Computed values

## quartz-type germanium dioxide, complex of an Al dopant on a Ge site and an Al dopant on a Ge site, in its lowest form at each charge
DFT (r2SCAN) results
remark: the supercell may bias an open shell's anisotropy; not checked against measurements
lowest eigenvalue of the elastic dipole tensor in charge state -1, with the Fermi level at the VBM (positive for lattice expansion): -1.4 eV
intermediate principal value of the elastic dipole tensor (positive = expansive) for charge state -1, Fermi level at the VBM: 2.1 eV
largest elastic dipole eigenvalue at charge -1, Fermi energy at the valence-band maximum (positive if the lattice expands): 3.8 eV

## 4H-silicon carbide (space group #186), complex of a Mg dopant on a Si site and a C vacancy defect, in its lowest form at each charge
hybrid DFT (HSE06) results
remark: not checked against measurements
lowest principal elastic dipole moment at charge 0 (positive sign: defect expands the lattice): 5.4 eV
middle principal value of the elastic dipole tensor P_ij at q = 0 (positive = expands the crystal): 5.6 eV
largest principal value of the elastic dipole tensor in charge state 0 (positive for lattice expansion): 7.3 eV

## monoclinic hafnium oxide, complex of a F dopant on an O site and a La dopant on a Hf site, in its lowest form at each charge
DFT (r2SCAN) results
remark: the supercell may bias an open shell's anisotropy; not checked against measurements
lowest eigenvalue of the elastic dipole tensor in charge state +1, with the Fermi level at the VBM (positive for lattice expansion): 9.9 eV
intermediate principal value of the elastic dipole tensor (positive = expansive) for charge state +1, Fermi level at the VBM: 19.1 eV
largest elastic dipole eigenvalue at charge +1, Fermi energy at the valence-band maximum (positive if the lattice expands): 26.6 eV

## wurtzite gallium nitride, complex of a Mn dopant on a Ga site and F at an interstitial site, in its lowest form at each charge
DFT (r2SCAN) results
remark: not checked against measurements
lowest principal elastic dipole moment at charge 0 (positive sign: defect expands the lattice): 5.4 eV
middle principal value of the elastic dipole tensor P_ij at q = 0 (positive = expands the crystal): 7.6 eV
largest principal value of the elastic dipole tensor in charge state 0 (positive for lattice expansion): 12.1 eV

## low quartz (silica), complex of a P dopant on a Si site and a Si vacancy defect, in its lowest form at each charge
DFT (r2SCAN) results
remark: the supercell may bias an open shell's anisotropy; depends on the cell's size; not checked against measurements
lowest principal elastic dipole moment at charge 0 (positive sign: defect expands the lattice): -24.5 eV
middle principal value of the elastic dipole tensor P_ij at q = 0 (positive = expands the crystal): 4.4 eV
largest principal value of the elastic dipole tensor in charge state 0 (positive for lattice expansion): 12.9 eV

## ordered Hf0.5Zr0.5O2 (space group #7), complex of a La dopant on a Zr site and an Y dopant on a Hf site, an ordered alloy, in its lowest form at each charge
DD-r²SCAN results
remark: the pair may not be bound; not checked against measurements
lowest eigenvalue of the elastic dipole tensor in charge state -2, with the Fermi level at the VBM (positive for lattice expansion): 23.6 eV
intermediate principal value of the elastic dipole tensor (positive = expansive) for charge state -2, Fermi level at the VBM: 30.0 eV
largest elastic dipole eigenvalue at charge -2, Fermi energy at the valence-band maximum (positive if the lattice expands): 40.8 eV

## wurtzite aluminum nitride, complex of a Sc dopant on an Al site and a Sc dopant on an Al site, in its lowest form at each charge
DFT (r2SCAN) results
remark: not checked against measurements
lowest principal elastic dipole moment at charge 0 (positive sign: defect expands the lattice): 12.0 eV
middle principal value of the elastic dipole tensor P_ij at q = 0 (positive = expands the crystal): 21.7 eV
largest principal value of the elastic dipole tensor in charge state 0 (positive for lattice expansion): 22.1 eV

## 3C-gallium phosphide, Mo dopant on a Ga site, in its lowest form at each charge
DD-r²SCAN results
remark: not checked against measurements
lowest principal elastic dipole moment at charge 0 (positive sign: defect expands the lattice): 0.9 eV
middle principal value of the elastic dipole tensor P_ij at q = 0 (positive = expands the crystal): 0.9 eV
largest principal value of the elastic dipole tensor in charge state 0 (positive for lattice expansion): 2.3 eV

## alpha-alumina (space group #167), complex of a Mg dopant on an Al site and a Si dopant on an Al site, in its lowest form at each charge
DD-r²SCAN results
remark: the pair may not be bound; not checked against measurements
lowest eigenvalue of the elastic dipole tensor in charge state -2, with the Fermi level at the VBM (positive for lattice expansion): 7.9 eV
intermediate principal value of the elastic dipole tensor (positive = expansive) for charge state -2, Fermi level at the VBM: 30.7 eV
largest elastic dipole eigenvalue at charge -2, Fermi energy at the valence-band maximum (positive if the lattice expands): 33.5 eV

## diamond cubic silicon, complex of a substitutional S atom and H at an interstitial site, in its lowest form at each charge
DFT (r2SCAN) results
lowest eigenvalue of the elastic dipole tensor in charge state +1, with the Fermi level at the VBM (positive for lattice expansion): 1.0 eV
intermediate principal value of the elastic dipole tensor (positive = expansive) for charge state +1, Fermi level at the VBM: 1.0 eV
largest elastic dipole eigenvalue at charge +1, Fermi energy at the valence-band maximum (positive if the lattice expands): 7.6 eV

## c-boron nitride, complex of a C dopant on a B site and a Si dopant on a B site, in its lowest form at each charge
DD-r²SCAN results
remark: not checked against measurements
lowest principal elastic dipole moment at charge 0 (positive sign: defect expands the lattice): 7.3 eV
middle principal value of the elastic dipole tensor P_ij at q = 0 (positive = expands the crystal): 16.4 eV
largest principal value of the elastic dipole tensor in charge state 0 (positive for lattice expansion): 38.2 eV

## zircon-type ZrSiO4, complex of a F dopant on an O site and an Y dopant on a Zr site, in its lowest form at each charge
hybrid DFT (HSE06) results
remark: the supercell may bias an open shell's anisotropy; not checked against measurements
lowest eigenvalue of the elastic dipole tensor in charge state +1, with the Fermi level at the VBM (positive for lattice expansion): 9.9 eV
intermediate principal value of the elastic dipole tensor (positive = expansive) for charge state +1, Fermi level at the VBM: 13.8 eV
largest elastic dipole eigenvalue at charge +1, Fermi energy at the valence-band maximum (positive if the lattice expands): 16.8 eV

## diamond-cubic germanium (space group #227), complex of a substitutional N atom and a substitutional Sn atom, in its lowest form at each charge
DD-r²SCAN results
lowest eigenvalue of the elastic dipole tensor in charge state +1, with the Fermi level at the VBM (positive for lattice expansion): -6.5 eV
intermediate principal value of the elastic dipole tensor (positive = expansive) for charge state +1, Fermi level at the VBM: -6.5 eV
largest elastic dipole eigenvalue at charge +1, Fermi energy at the valence-band maximum (positive if the lattice expands): -5.9 eV

## wurtzite zinc oxide (space group #186), complex of an In dopant on a Zn site and a N dopant on an O site, in its lowest form at each charge
HSEsol results
remark: not checked against measurements
lowest principal elastic dipole moment at charge 0 (positive sign: defect expands the lattice): 6.8 eV
middle principal value of the elastic dipole tensor P_ij at q = 0 (positive = expands the crystal): 7.5 eV
largest principal value of the elastic dipole tensor in charge state 0 (positive for lattice expansion): 7.5 eV

## rhombohedral lanthanum aluminate (space group #167), complex of a Mg dopant on an Al site and a Sr dopant on a La site, in its lowest form at each charge
DD-r²SCAN results
remark: rough, as the host's stress is far from linear; not checked against measurements
lowest principal elastic dipole moment at charge 0 (positive sign: defect expands the lattice): 6.6 eV
middle principal value of the elastic dipole tensor P_ij at q = 0 (positive = expands the crystal): 18.8 eV
largest principal value of the elastic dipole tensor in charge state 0 (positive for lattice expansion): 20.4 eV

## rock-salt magnesium oxide, S at an interstitial site, in the lowest form on its migration path
DFT-PBEsol results
remark: a rival form or path lies close; not checked against measurements
lowest eigenvalue of the elastic dipole tensor in charge state +2, with the Fermi level at the VBM (positive for lattice expansion): 17.8 eV
intermediate principal value of the elastic dipole tensor (positive = expansive) for charge state +2, Fermi level at the VBM: 32.1 eV
largest elastic dipole eigenvalue at charge +2, Fermi energy at the valence-band maximum (positive if the lattice expands): 38.3 eV

## hexagonal lanthanum oxide, complex of a Zr dopant on a La site and H at an interstitial site, in its lowest form at each charge
DFT (r2SCAN) results
remark: not checked against measurements
lowest principal elastic dipole moment at charge 0 (positive sign: defect expands the lattice): -3.8 eV
middle principal value of the elastic dipole tensor P_ij at q = 0 (positive = expands the crystal): -1.3 eV
largest principal value of the elastic dipole tensor in charge state 0 (positive for lattice expansion): 3.2 eV

## zinc-blende GaAs (space group F-43m), Mg on Ga's site next to interstitial H, in its lowest form at each charge
DFT (r2SCAN) results
lowest principal elastic dipole moment at charge 0 (positive sign: defect expands the lattice): 5.5 eV
middle principal value of the elastic dipole tensor P_ij at q = 0 (positive = expands the crystal): 8.1 eV
largest principal value of the elastic dipole tensor in charge state 0 (positive for lattice expansion): 8.2 eV

## carbon (space group #227), complex of a substitutional Be atom and a substitutional Ge atom, in its lowest form at each charge
hybrid DFT (HSE06) results
lowest eigenvalue of the elastic dipole tensor in charge state -1, with the Fermi level at the VBM (positive for lattice expansion): 24.3 eV
intermediate principal value of the elastic dipole tensor (positive = expansive) for charge state -1, Fermi level at the VBM: 45.3 eV
largest elastic dipole eigenvalue at charge -1, Fermi energy at the valence-band maximum (positive if the lattice expands): 45.3 eV

## CuAu-type In0.5Ga0.5As, complex of a S dopant on an As site and an In vacancy defect, an ordered alloy, in its lowest form at each charge
hybrid DFT (HSE06) results
remark: not checked against measurements
lowest eigenvalue of the elastic dipole tensor in charge state -1, with the Fermi level at the VBM (positive for lattice expansion): -18.3 eV
intermediate principal value of the elastic dipole tensor (positive = expansive) for charge state -1, Fermi level at the VBM: -9.9 eV
largest elastic dipole eigenvalue at charge -1, Fermi energy at the valence-band maximum (positive if the lattice expands): -4.7 eV

## cubic yttrium oxide (space group #206), complex of a Hf dopant on an Y site and a Si dopant on an Y site, in its lowest form at each charge
hybrid DFT (HSE06) results
remark: the pair may not be bound; not checked against measurements
lowest eigenvalue of the elastic dipole tensor in charge state +2, with the Fermi level at the VBM (positive for lattice expansion): -20.7 eV
intermediate principal value of the elastic dipole tensor (positive = expansive) for charge state +2, Fermi level at the VBM: -18.5 eV
largest elastic dipole eigenvalue at charge +2, Fermi energy at the valence-band maximum (positive if the lattice expands): -13.7 eV